Computed values

Compound & Symmetry & System & Method & Remark & Result \\
\hline
m-hafnium oxide & - & palladium at the hafnium position (Pd(Hf)), charge +1, spin 1/2, about C1 symmetry, nucleus: O with 1 Pd at 2.01 Å and 2 Hf at 2.32 to 2.33 Å, with the most spin & PBEsol on HSE06 geometries & - & ¹⁷O Fermi contact term -22.5 MHz; ¹⁷O dipolar hyperfine coupling T (A∥ = a_iso + 2T) -78.0 MHz; electric quadrupole interaction constant eQV_zz/h of O-17 -4.98 MHz; spin density integrated over the atom's Voronoi cell 0.538 electrons \\
α-alumina & #167 & lanthanum–copper defect pair (La(Al)–Cu(i)), charge 0, spin 1/2, about C1 symmetry, nucleus: O with 4 Al at 1.87 to 2.09 Å, 3.32 Å from the atom with the most spin & DD-PBE0 on HSE06 geometries & this charge is never the stable one & ¹⁷O Fermi contact term -35.7 MHz; ¹⁷O dipolar hyperfine coupling T (A∥ = a_iso + 2T) -3.21 MHz; electric quadrupole interaction constant eQV_zz/h of O-17 1.67 MHz; spin density integrated over the atom's Voronoi cell 0.029 electrons \\
m-zirconia & - & selenium at the oxygen position (Se(O)), charge +3, spin 1/2, on the O site with 3 Zr at a mean 2.09 Å, about C1 symmetry, nucleus: O with 3 Zr at 2.07 to 2.18 Å, 2.49 Å from the atom with the most spin & PBEsol on HSE06 geometries & this charge is never the stable one & ¹⁷O Fermi contact term -20.4 MHz; ¹⁷O dipolar hyperfine coupling T (A∥ = a_iso + 2T) -19.8 MHz; electric quadrupole interaction constant eQV_zz/h of O-17 -1.74 MHz; spin density integrated over the atom's Voronoi cell 0.130 electrons \\
alpha-quartz SiO2 & P3221 & S on O's site next to a vacancy of Si, charge -1, spin 1/2, about C1 symmetry, nucleus: O with 2 Si at 1.61 to 1.65 Å, 4.6 Å from the atom with the most spin & r²SCAN on HSE06 geometries & this charge is never the stable one; in a test radical the isotropic part was over 25% off the all-electron value & ¹⁷O Fermi contact term -4.98 MHz; ¹⁷O dipolar hyperfine coupling T (A∥ = a_iso + 2T) -2.43 MHz \\